| compound | case | method | remark | E_f(Ta_Ti) with respect to solid Ta and Ti [eV] | impurity segregation energy, E(this site) − E(same site type 4.5 Å deep) [eV] |
|---|---|---|---|---|---|
| Ta substituting for one Ti atom 1.0 Å beneath the Si-terminated (021) surface of C49-TiSi₂ | lattice constants in the order a < c < b | rev-vdW-DF2 | this method missed its lab check on pure metals; the real surface would probably be partly covered by its own adatoms | 0.54 | -0.07 |